Crystal & Symmetry & System & Theory & Remark & Result \\
\hline
Ga2SrP2 & R-3m, No. 166 & - & CAM-B3LYP & - & calculated direct band gap 3.277 eV \\
Ca4SeTe3 & Cmmm & - & SevenNet-l3i5 (machine-learned potential) & - & lowest optical-branch frequency at the BZ center (negative for an imaginary mode) 48.89 cm-1 \\
Mg2AlSn & I4/mmm & - & PBEsol & - & lowest optical-branch frequency at the BZ center (negative for an imaginary mode) 133.1 cm-1; phonon resistivity ρ_ph perpendicular to c at T = 300 K 6.156 μΩ-cm; e-ph resistivity at 300 K (I ∥ c) 9.106 μΩ-cm; e-ph coupling constant 0.525; electron mean free path at 300 K 11.97 nm \\
Al2RhRu2Ti & Cmmm, No. 65 & - & HSE06 & - & bulk elastic modulus 230 GPa \\
MoLa6O12 & R-3, No. 148 & at 8 GPa & r²SCAN & without LO-TO splitting & highest-frequency Γ mode without LO–TO splitting 759 cm-1 \\
ordered Cs0.5RbNa1.5P & R-3m, No. 166 & - & PBEsol+D3(BJ) & doubtful & hole effective mass m_h* harmonically averaged over directions 1.542 mₑ \\
δ-Al3Ni2 & P-3m1 & -1% uniaxial strain along [11-20] & LDA & - & DOS near E_F (about ±0.2 eV) 0.258 states/eV per atom; strain energy per atom 0.949 meV/atom; σ_uniaxial (tensile > 0) -2.335 GPa \\
MgZrZn & P4/nmm & - & PBEsol & - & bulk elastic modulus 70 GPa \\
PtPd2Li & P4/mmm & - & PBEsol & - & DOS near E_F (about ±0.2 eV) 0.781 states/eV per atom; average band velocity magnitude at E_F 3.879 10⁵ m/s; polycrystalline shear modulus in the Voigt-Reuss-Hill approximation 65.31 GPa; VRH Young's modulus 173.2 GPa; elastic stiffness coefficient c11 215.7 GPa; elastic stiffness coefficient c12 123.2 GPa \\
TaMo5 & P2/m & - & LDA & - & calculated E_g 0.00 eV \\
Sr2MnO3 & Immm & -1% uniaxial strain along [010] & r²SCAN & without LO-TO splitting & highest-frequency Γ mode without LO–TO splitting 568 cm-1 \\
Ba2BiSbO6 & R-3 & +2% biaxial strain in the (0001) plane, other dimensions held & PBEsol & without LO-TO splitting & highest-frequency Γ mode without LO–TO splitting 616 cm-1 \\
InAgHg2Se4 & I-42m, No. 121 & - & r²SCAN & - & lowest optical-branch frequency at the BZ center (negative for an imaginary mode) 20.32 cm-1 \\
RuMo & Pm-3m, No. 221 & - & v2-sregTM & doubtful & magnetic moment per atom 0.49 Bohr magnetons per atom \\
ordered Sr0.5Ca0.5O & P4/nmm, No. 129 & 4 + 4 superlattice & r²SCAN & - & volume per atom 15.7 Å3/atom \\
CuSrBaAs2 & Cmc2_1, No. 36 & - & PET-OMat-S (machine-learned potential) & doubtful: it relaxed to a cell whose proportions differ from the given one's by over 8% & ΔH_f -0.79 eV/atom \\
L12 Pt3Mn & Pm-3m, No. 221 & - & AM05 & without LO-TO splitting & highest-frequency Γ mode without LO–TO splitting 213 cm-1 \\
IrMoZrHf & P4mm, No. 99 & - & HSE06 & - & ΔH_f -0.56 eV/atom \\
Al2GaAs3 & I-4m2, No. 119 & at 2 GPa & B1WC & - & calculated E_g 2.07 eV \\
Au3KRb2Sb2 & R-3m, No. 166 & at 2 GPa & r2SCAN-L & - & calculated direct band gap 1.349 eV \\
ordered Sn0.5Ge0.5S0.25Se0.75 & Pm, No. 6 & - & r²SCAN & doubtful: it includes the strain energy of another functional's geometry & ΔH_f -0.33 eV/atom \\
LiSiNO & Pmmn, No. 59 & - & PBEsol & - & polycrystalline shear modulus in the Voigt-Reuss-Hill approximation 149.9 GPa; VRH Young's modulus 348.2 GPa; Poisson's ratio (Voigt–Reuss–Hill average) 0.162; polycrystalline longitudinal sound velocity 10.19 km/s; speed of sound (shear waves, polycrystal) 6.474 km/s \\
ordered Zr2Ni2Al0.5Ga0.5Sb & I-4, No. 82 & - & PET-OMat-S (machine-learned potential) & - & speed of sound (shear waves, polycrystal) 3.175 km/s; θ_D^el 398.4 K \\
AlMg2NaTe4 & I-42m, No. 121 & - & PBEsol & - & hole effective mass m_h* harmonically averaged over directions 0.433 mₑ; polycrystalline shear modulus in the Voigt-Reuss-Hill approximation 8.82 GPa; VRH Young's modulus 24.17 GPa; elastic stiffness coefficient c11 46.95 GPa; elastic stiffness coefficient c12 27.53 GPa \\